DFT results

Within r2SCAN (VASP), V on Si's site at the triple Shockley stacking fault (5,3) on (0001) in carborundum (SiC) in P6₃mc (4H polytype, Zhdanov numbers counted towards the Si face, charge +1) (remark: not checked against measurements; uncertain by about 0.01 eV from the potential step across the fault) is found to have an energy change on moving the guest from a bulk cubic site on its lower-energy side of the polar fault to the site nearest the fault plane (negative if bound) of 0.141 eV and an energy change on moving the guest from a bulk cubic site on its lower-energy side of the polar fault to the lowest-energy site near the fault (negative if bound) of 0.082 eV. Cd on Ru's site at the coherent twin boundary on (10-11) in Ru in P63/mmc was studied in RPBE on r2SCAN geometries (remark: not checked against measurements), where its segregation energy E_seg at the fault-plane site with the smaller atomic volume, negative if segregation is favourable equals -0.024 eV and its segregation energy at the lowest-energy site near the fault (negative = bound) equals -0.256 eV.